At the r2SCAN and r2SCAN+rVV10 level, monoclinic Pb$_2$TlCl$_5$ (space group P2$_1$/c, no. 14) shows an ε(0) of 26.8. At the r²SCAN level, orthorhombic BaSeO$_3$ (space group Pnma, no. 62) shows an ε(0) of 9.2.